First-principles data

Formula & Symmetry & System & Functional & Remark & ω_max(Γ) [cm-1] \\
\hline
TiSiC2 & P63mc & at 8 GPa & DFT (PBE) & without LO-TO splitting & 816 \\